First-principles data

r²SCAN, harmonic run on GeCl₂ (Fdd2, No. 43) (remark: relaxed again to a c axis 15% longer than its try's) finished: lowest zone-centre optical mode frequency calculated with r2SCAN (negative if imaginary) = -34 cm-1, frequency of the top phonon branch at Γ at the r2SCAN level, ignoring LO-TO splitting = 321 cm-1, lowest cell-doubling phonon frequency (r2SCAN, negative if imaginary) = -33 cm-1, r2SCAN imaginary soft-mode frequency (most negative value, 0 if none) = -34 cm-1, maximum phonon frequency (r2SCAN) = 330 cm-1
r²SCAN+rVV10 run on AgBr2 (P-3m1) finished: highest magnetic moment on any atom = 0.31 μB, magnetization = 0.15 T, absolute spin polarisation at the Fermi level = 92 %, energy of the lowest non-ferromagnetic order relative to the ferromagnetic state = 26 meV per magnetic atom
r2SCAN run on Ag3CuS2 (I41/a) finished: net magnetization = 0.00 Bohr magnetons per atom
r²SCAN+D4 run on CPNCl2 (P21) finished: formation enthalpy = -0.13 eV per atom
HSE06 run on InSnTe (P3̄m1, No. 164) finished: computed band gap E_g = 0.46 eV
G0W0 from r²SCAN, before the exciton run on KPH2 (P21/m) finished: computed G₀W₀ quasiparticle gap (excitonic effects neglected) = 4.41 eV
PBE run on YNiAs (P4/nmm, No. 129) finished: ρ = 6.83 g/cc, energy of cohesion = 4.94 eV per atom, density of states at the Fermi level = 0.38 per eV per atom
PBE run on LiIrSi (I4mm, No. 107) finished: formation enthalpy = -0.53 eV per atom
r²SCAN+U run on Be6Fe2O9 (Cm) finished: computed band gap E_g = 2.64 eV
PBE run on BiO2 (C2/c) finished: ρ = 8.47 g/cc, energy relative to competing phases = 28 meV per atom, energy of cohesion = 3.90 eV per atom
r²SCAN+U run on CoMn₄Cr₃F₂₀ (P1̄, No. 2) finished: net magnetization = 0.89 Bohr magnetons per atom
r2SCAN run on NbIBr₂Cl (P1̄, No. 2) finished: ρ = 4.23 g/cc, energy relative to competing phases = 23 meV per atom, energy of cohesion = 3.39 eV per atom